1. V3Fe5 [Cmmm]: r2SCAN nearest-neighbour bond length d(V–Fe) 2.50 Å, NN Fe–Fe separation 2.52 Å
2. Zr2V4Zn3C3 [C2/c]: r2SCAN nearest-neighbour bond length d(V–C) 1.99 Å, nearest-neighbour bond length d(Zr–C) 2.32 Å, NN Zn–Zn separation 2.62 Å
3. LiYPb2 [P4/mmm]: r2SCAN nearest-neighbour bond length d(Li–Pb) 3.26 Å, nearest-neighbour bond length d(Y–Pb) 3.26 Å
4. MgPH [C2]: r2SCAN nearest-neighbour bond length d(P–H) 1.42 Å, nearest-neighbour bond length d(Mg–P) 2.58 Å
5. GaNb2Te4 [C2/m]: r2SCAN+rVV10 nearest-neighbour bond length d(Nb–Te) 2.76 Å, nearest-neighbour bond length d(Ga–Te) 3.05 Å
6. ScHfFeCo [P4mm]: r2SCAN nearest-neighbour bond length d(Hf–Fe) 2.67 Å, nearest-neighbour bond length d(Hf–Co) 2.70 Å, nearest-neighbour bond length d(Sc–Fe) 2.74 Å
7. FrSrAt3 [Cmcm]: r2SCAN+rVV10 nearest-neighbour bond length d(Sr–At) 3.33 Å, nearest-neighbour bond length d(Fr–At) 4.01 Å
8. CuTa2O6 [Imm2]: r2SCAN+U nearest-neighbour bond length d(Ta–O) 1.92 Å, nearest-neighbour bond length d(Cu–O) 2.00 Å
9. Mo6GeSi [Pm-3]: r2SCAN NN Mo–Mo separation 2.43 Å, nearest-neighbour bond length d(Mo–Si) 2.74 Å, nearest-neighbour bond length d(Mo–Ge) 2.75 Å
10. ScHfPt4Ga2 [P-6m2]: r2SCAN nearest-neighbour bond length d(Pt–Ga) 2.55 Å, nearest-neighbour bond length d(Hf–Pt) 2.82 Å, nearest-neighbour bond length d(Sc–Pt) 2.84 Å
11. Y2RhAg [P4/mmm]: r2SCAN nearest-neighbour bond length d(Y–Rh) 2.97 Å, nearest-neighbour bond length d(Y–Ag) 3.14 Å
12. Mn2Co4AlGe [R-3m]: r2SCAN nearest-neighbour bond length d(Co–Ge) 2.44 Å, nearest-neighbour bond length d(Mn–Co) 2.44 Å, nearest-neighbour bond length d(Co–Al) 2.46 Å
13. Ca2Pt4Al3 [Cmce]: r2SCAN nearest-neighbour bond length d(Pt–Al) 2.53 Å, nearest-neighbour bond length d(Ca–Pt) 2.96 Å
14. MgPdGa3 [P21/c]: r2SCAN nearest-neighbour bond length d(Pd–Ga) 2.56 Å, nearest-neighbour bond length d(Mg–Pd) 2.68 Å
15. Sc6TeSe3S2 [C2/m]: r2SCAN nearest-neighbour bond length d(Sc–S) 2.56 Å, nearest-neighbour bond length d(Sc–Se) 2.62 Å, nearest-neighbour bond length d(Sc–Te) 2.87 Å
16. TbNiAl2 [Cmcm]: r2SCAN nearest-neighbour bond length d(Ni–Al) 2.44 Å, nearest-neighbour bond length d(Tb–Ni) 2.84 Å